| Formula | Space group | Functional | Compression modulus [GPa] |
|---|---|---|---|
| PrCuPb | P6$_{3}$/mmc, hexagonal | r2SCAN | 69 |
| Hf$_{6}$FeGa$_{2}$ | P$\bar{6}$2m, hexagonal | r2SCAN | 119 |
| BaAu$_{4}$Al$_{8}$Si | P4mm, tetragonal | r2SCAN | 96 |
| Ba2Pd6SiSb | R-3m | r2SCAN | 85 |